crystal	case	functional	remark	C_Q(⁶⁷Zn) [MHz]
amorphous InGaZnO4 of low density (5.53 g/cm³)	Zn atom (bonded to 4 O; 3.77 Å from the defect) at an O vacancy holding one H (charge -1; as H on metal; the missing O was bonded to 3 In and 1 Zn; nearest metals In at 1.7 Å, Zn at 2.0 Å, In at 2.5 Å, In at 2.7 Å and In at 2.8 Å)	LAK on r²SCAN geometries	such values missed their lab check; a learned potential made the glass; it may ionize in a larger cell; metals trap two of the electrons, and in HSE06 such forms are almost never as stable as charge +1; the sign means little, as η is near 1	-21.2